Computed values

r²SCAN gives Li4Zn3Al in P-4m2 a total magnetic moment per atom of 0.0 μB per atom.
r²SCAN predicts that Ga4OSe5 in P3m1 has a total magnetic moment per atom of 0.0 μB per atom.
HSE06+D3 gives BSF in Pnnm a total magnetic moment per atom of 0.0 μB per atom.
r²SCAN predicts that Fe4CoAlSi4 in P4mm (remark: the magnetic order is undecided) has a total magnetic moment per atom of 0.0 μB per atom.
r²SCAN gives Y2Os3Si in P63/mmc (remark: the magnetic order is undecided) a total magnetic moment per atom of 0.3 μB per atom.
r2SCAN+rVV10 gives GaAlSi6As2 in R3m a total magnetic moment per atom of 0.0 μB per atom.
HSE06 predicts that SnAs2 in Pbam has a total magnetic moment per atom of 0.0 μB per atom.
r²SCAN predicts that CaGeSi in P-6m2 has a total magnetic moment per atom of 0.0 μB per atom.
r²SCAN predicts that Li12Mg3Si4 in I-43d has a total magnetic moment per atom of 0.0 μB per atom.
r2SCANh predicts that pyrochlore Pb2Ta2O7 in Fd-3m has a total magnetic moment per atom of 0.0 μB per atom.
r²SCAN gives Ti2Nb3W5Si8N22 in P3m1 a total magnetic moment per atom of 0.0 μB per atom.
r²SCAN gives TiMo3N4 in Fmm2 a total magnetic moment per atom of 0.0 μB per atom.